Computed values

Compound & Symmetry & Case & Theory & Remark & Result \\
\hline
wurtzite GaN & - & P dopant on a N site neighboring the N self-interstitial (P$_{\mathrm{N}}$–N$_{\mathrm{i}}$), charge -1, C1 symmetry, local vibrational mode: the 3rd highest of 3 found about its light atoms, shared by the defect's P and N, in a phonon gap & HSE06 at r2SCAN's lattice & its lab check passed, but had no case like this & harmonic wavenumber 377 cm-1 \\
β-Si$_3$N$_4$(0001) with NH$_2$ and NH coverages of 6.0 and 6.0 nm⁻² & - & band of the Si-N stretch of NH bonded to Hf and Si (one mode per cell) at the reacting site after the step N-H* + Hf(NMe2)4 → N-Hf(NMe2)3* + HNMe2, A$_{cell}$ = 1.5 nm² & DFT-PBEsol & such values missed their lab check in r2SCAN+rVV10; the product may have lower forms & harmonic wavenumber 869 cm-1 \\
low-cristobalite SiO$_2$(101) (single-silanol coverage: 4.9 nm⁻²) & - & loss peak (mostly the umbrella of CH3 bonded to Si) in the infrared difference spectrum (after less before, reacting groups only, field normal to the surface, 20 cm-1 line width) of the step O-SiMe3* + AlCl3 → O-AlCl2* + SiMe3Cl (earlier: SiMe3(NMe2) binds at O-H and loses NMe2 as HNMe2), A$_{cell}$ = 1.6 nm² & r2SCAN+rVV10 & such values missed their lab check in r2SCAN+rVV10; the product may have lower forms & harmonic wavenumber 1284 cm-1 \\
Si(110) with adsorbed H covering the rest of the surface & - & band of the antisymmetric Ge-Cl stretch of Cl bonded to Ge (2 modes per cell) at the reacting site after the step GeCl4(g) → GeCl3* + Cl* (at two bonded surface atoms (bare Si and bare Si)), A$_{cell}$ = 1.3 nm² & r2SCAN+rVV10 & the product may have lower forms & harmonic wavenumber (intensity-weighted mean) 397 cm-1; harmonic wavenumber with D in place of H 396 cm-1 \\
diamond-cubic Ge & - & substitutional C impurity neighboring a substitutional In impurity (C$_{\mathrm{Ge}}$–In$_{\mathrm{Ge}}$), at the measured lattice, charge -1, C3v symmetry, local vibrational mode: the 2nd highest of 2, mainly a stretch of In-C & DFT-PBEsol & - & harmonic wavenumber (64-site cell, one k-point) 500 cm-1 \\
monoclinic ZrO$_2$ & - & Hf dopant on a Zr site neighboring a Si dopant on a Zr site (Hf$_{\mathrm{Zr}}$–Si$_{\mathrm{Zr}}$), charge -1, C1 symmetry, local vibrational mode: the highest of 2, mainly a stretch of O-Si & HSE06 at r2SCAN's lattice & its lab check passed, but had no case like this & harmonic wavenumber 874 cm-1 \\
bare Rh(111) & - & band of the antisymmetric deformation of CH3 bonded to O (2 modes per cell) at the reacting site before the step OMe* + H* → MeOH (earlier: MeOH dissociates at a bond to H), 1.0 nm² cell & rev-vdW-DF2 & such values missed their lab check in r2SCAN+rVV10 & harmonic wavenumber (intensity-weighted mean) 1419 cm-1 \\
adsorbate-free Ir(111) & - & band of the C-H stretch of CH bonded to two C and Ir (the higher in wavenumber of 2 such; 4 modes per cell) at the reacting site after the step RuCp2 → Ru(C5H5)* + C5H5*, A$_{cell}$ = 1.0 nm² & r2SCAN+rVV10 & such values missed their lab check in r2SCAN+rVV10; the product may have lower forms & harmonic wavenumber (intensity-weighted mean) 3174 cm-1; anharmonic wavenumber (Morse estimate) 3044 cm-1; harmonic wavenumber with D in place of H 2348 cm-1 \\
C & Fd-3m, cubic & C self-interstitial neighboring the H interstitial (C$_{\mathrm{i}}$–H$_{\mathrm{i}}$), charge 0, Cs symmetry, local vibrational mode: the 2nd highest of 7, shared by the defect's C and H & RPBE at r2SCAN's lattice & - & harmonic wavenumber 1849 cm-1 \\
adsorbate-free Mo(110) & - & band of the wag of H bonded to Mo and Si (one mode per cell) at the reacting site after the step SiH3(NiPr2) → SiH3* + NiPr2*, A$_{cell}$ = 1.1 nm² & DFT-PBEsol & such values missed their lab check in r2SCAN+rVV10; the product may have lower forms & harmonic wavenumber 296 cm-1 \\
4H-SiC & P6$_3$mc, hexagonal & antisite C on the Si sublattice neighboring a Sc dopant on a Si site (C$_{\mathrm{Si}}$–Sc$_{\mathrm{Si}}$), 4H polytype, charge -1, C1 symmetry, local vibrational mode: the 2nd highest of 5, mostly of atoms other than the defect's C, in a phonon gap & RPBE at r2SCAN's lattice & its lab check passed, but had no case like this & harmonic wavenumber (96-site cell, one k-point) 703 cm-1 \\
bare InAs(110) & - & band of the antisymmetric deformation of CH3 bonded to N (3 modes per cell) at the reacting site after the step SiMe3(NMe2) → SiMe3* + NMe2*, 1.6 nm² cell & DFT-PBEsol & the product may have lower forms & harmonic wavenumber (intensity-weighted mean) 1416 cm-1 \\
zinc-blende InP & - & O dopant on a P site neighboring antisite P on the In sublattice (O$_{\mathrm{P}}$–P$_{\mathrm{In}}$), charge +3, C3v symmetry, further mode above the host's phonon bands: the 3rd highest of 3, largest on a P with 4 In as neighbours & DFT-r2SCAN & - & harmonic wavenumber 355 cm-1 \\
rutile GeO$_2$ & - & N dopant on an O site neighboring the H interstitial (N$_{\mathrm{O}}$–H$_{\mathrm{i}}$), charge +1, Cs symmetry, local vibrational mode: the 2nd highest of 3, a bend or wag of H across its bond to O & PBEsol at r2SCAN's lattice & - & harmonic wavenumber 1256 cm-1 \\
bare Ru(0001) & - & band of the Pt-C stretch of CH3 bonded to Pt (mixed with the skeletal bend at C bonded to three C and Pt; skeletal bend at CH bonded to two C, Pt and Ru; one mode per cell) at the reacting site after the step Pt(MeCp)Me3 → C9H15Pt* + H* (Pt(MeCp)Me3 dissociates at a C-H bond of the ring's methyl), 1.0 nm² cell & DFT-PBEsol & such values missed their lab check in r2SCAN+rVV10; the product may have lower forms & harmonic wavenumber 579 cm-1 \\
monoclinic HfO$_2$(001) surface after amination, with 3.8 bridging NH$_2$ per nm² and 3.8 bridging OH per nm² & - & band of the symmetric Si-C stretch of CH3 bonded to Si (one mode per cell) at the reacting site after the step N-H* + SiMe3(NMe2) → N-SiMe3* + HNMe2, A$_{cell}$ = 1.1 nm² & DFT-PBEsol & such values missed their lab check in r2SCAN+rVV10; the product may have lower forms & harmonic wavenumber 608 cm-1 \\